First-principles data

With PET-MAD-S 1.6 (machine-learned potential), we obtain for ZrCuNaTe3 in #62 an atomic volume of 27.5 A^3/atom.
Calculations on the (010) facet of AgSr4 in #43 (11.3 Å thick) with r²SCAN yield a vacuum work function of 2.51 eV.